## diffusion of the pair of substitutional Sb and a vacancy on Si sites along the (011) twin boundary in MnP-type NiSi
DFT (r2SCAN) results
remark: not checked against measurements
segregation energy from the same defect in bulk NiSi (negative if bound): -0.27 eV